Calculated properties

- thallium osmium oxide (TlOsO3) (space group P-31c): r2SCAN net spin moment 0.00 Bohr magnetons per atom
- nickel titanium telluride (NiTiTe4) (space group P21/m): r2SCAN+rVV10 (remark: the magnetic order is undecided) maximum on-site magnetic moment 0.37 μ_B, saturation magnetisation μ_0M_s 0.00 T, absolute DOS spin polarization at EF 0.00 %, FM stabilisation energy against the most favourable competing order 0.0 meV per magnetic atom
- copper nickel oxide (Cu2NiO3) (space group P2/c): r2SCAN+U volumetric mass density 6.47 g/cm3, energy relative to competing phases 39 meV per atom
- In5AsP4 (space group I-4): r2SCAN+rVV10 formation energy -0.35 eV/atom